With MACE-MPA-0+D3(BJ) (machine-learned potential), we obtain for rhombohedral Hf3ZrO8 (R-3m) (at a pressure of 10 GPa) a volume of 10 Å³/atom.

With rVV10, we obtain for tetragonal Pt3Ni4Cu (I4/mmm) (at a pressure of 15 GPa) (remark: doubtful) a volume of 12 Å³/atom.